Calculated properties

Crystal & Space group & System & Theory & Result \\
\hline
La$_5$BiTe$_4$ & I4/mmm, #139 & - & r²SCAN+rVV10 & ratio of absorption cross-section to particle volume for a small sphere suspended in water at wavelengths of 400 to 700 nm 15 μm²/μm³; ratio of absorption cross-section to particle volume for a small sphere suspended in water at wavelengths of 700 to 1350 nm 21 μm²/μm³ \\
pyrite-type zinc disulfide & - & - & r2SCAN & average atomic basin volume of zinc from Bader analysis 11.1 Å^3; average atomic basin volume of sulfur from Bader analysis 20.8 Å^3 \\
Mg$_5$Pd$_3$ & I4/mcm, #140 & - & r2SCAN & bandwidth of hyperbolic dispersion 0.00 eV; absorptive part ε$_2$ of the interband dielectric function averaged from 800 to 2500 nm 37 \\
SnSiSe4 & P-42c & - & r²SCAN+rVV10 & ratio of bulk to shear moduli (K/G) 2.19; P-wave velocity V$_P$ 3.21 km s⁻¹; sound velocity v$_T$ (shear mode) 1.71 km s⁻¹; mean sound speed 1.91 km s⁻¹; Debye characteristic temperature 188 K; amorphous limit of the lattice thermal conductivity 0.40 W m⁻¹ K⁻¹ \\
CaAu$_8$Sn$_3$ & R3m, #160 & 119Sn Mössbauer spectrum & r2SCAN & ⟨δ⟩ relative to CaSnO$_3$ or SnO$_2$ 2.86 mm/s \\
La$_2$CuAu$_3$Zn$_4$ & P-4m2, #115 & - & r2SCAN & interband ε$_2$ at 3 eV 5.8; interband ε$_2$ at 5 eV 7.3 \\
LaCu$_2$GaP & I4mm, #107 & - & r2SCAN & plasma energy 3.86 eV; r.m.s. Fermi speed 6.05 ×10⁵ m/s; product of electrical resistivity ρ and carrier mean free path λ 20.8 ×10⁻¹⁶ Ω m²; smallest principal plasma frequency 2.97 eV; plasma frequency along the direction where it is highest 4.24 eV; ρλ product along the best axis 18.3 ×10⁻¹⁶ Ω m² \\
LaZnAl & Ima2, #46 & - & r2SCAN & distance between the nearest zinc and aluminum atoms 2.65 Å; distance between the nearest lanthanum and zinc atoms 3.17 Å \\
CuGeSiP3 & Cm & - & r2SCAN & K$_0$ 98 GPa \\
MgRuSn & Fdd2, #43 & - & r2SCAN & D(E$_F$) 0.015 per eV per atom \\
BaBiAuTe$_3$ & P2$_1$/m, #11 & - & r²SCAN+rVV10 & average electron effective mass 0.30 m_e \\
AgGa(IO3)4 & P-1 & - & r²SCAN+rVV10 & K$_0$ 46 GPa \\
CsSiTe3 & Cc & - & r²SCAN+rVV10 & occupied Te 5p band centre relative to the VBM -2.02 eV \\
Sc$_5$TaIr$_6$ & Immm, #71 & - & r2SCAN & C$_{44}$ 86.5 GPa; C$_{55}$ 112 GPa; C$_{66}$ 81.6 GPa \\
Ca4SiAs & P4/mmm & - & r2SCAN & V$_{zz}$ at the Ca nucleus -1.04 ×10²¹ V/m²; EFG asymmetry parameter η at the Ca site 0.74; modulus of the calcium nuclear quadrupole coupling e²Qq/h 1.03 MHz; highest zero-field quadrupole resonance frequency of the Ca nuclei 0.208 MHz; V$_{zz}$ at the Si nucleus 0.48 ×10²¹ V/m²; EFG asymmetry parameter η at the Si site 0.00 \\
HfZn & Pm-3m, #221 & - & r2SCAN & hafnium 5d density of states at the Fermi energy per eV per hafnium atom 0.38; zinc 3d density of states at the Fermi energy per eV per zinc atom 0.007 \\
lithium dysprosium tetraphosphate (LiDyP$_4$O$_{12}$) & C2/c, #15 & - & r2SCAN & ratio of bulk to shear moduli (K/G) 1.59; P-wave velocity V$_P$ 5.56 km s⁻¹; sound velocity v$_T$ (shear mode) 3.25 km s⁻¹; mean sound speed 3.61 km s⁻¹; Debye characteristic temperature 466 K; amorphous limit of the lattice thermal conductivity 1.3 W m⁻¹ K⁻¹ \\
Zn2Sn2Sb3As & C2 & - & r²SCAN+rVV10 & C$_{11}$ 90.8 GPa; C$_{12}$ 39.9 GPa; C$_{13}$ 28.8 GPa; C$_{22}$ 78.5 GPa; C$_{23}$ 41.0 GPa; C$_{33}$ 89.7 GPa \\
Ba2MgTe3O12 & R-3m & - & r2SCAN & energy separation between the two highest valence bands 0.00 eV \\
C12H8AgF3N2O4S & P-1 & - & r²SCAN+rVV10 & V/N 11 Å³ per atom \\
PdCu$_2$Au & Fm-3m, #225 & - & r2SCAN & ratio of absorption cross-section to particle volume for a small sphere suspended in water at wavelengths of 400 to 700 nm 23 μm²/μm³; ratio of absorption cross-section to particle volume for a small sphere suspended in water at wavelengths of 700 to 1350 nm 4.8 μm²/μm³ \\
SrAg$_2$Al$_{10}$ & Fmmm, #69 & - & r2SCAN & interband ε$_2$ at 3 eV 13; interband ε$_2$ at 5 eV 2.6 \\
ScMg$_5$Pd$_6$ & P2/m, #10 & - & r2SCAN & scandium 3d density of states at the Fermi energy per eV per scandium atom 0.77; palladium 4d density of states at the Fermi energy per eV per palladium atom 0.19 \\
Na$_3$CeBr$_6$ & R3, #146 & - & r²SCAN+U & energy above the convex hull 16 meV atom⁻¹; mass per unit volume 3.55 g cm⁻³ \\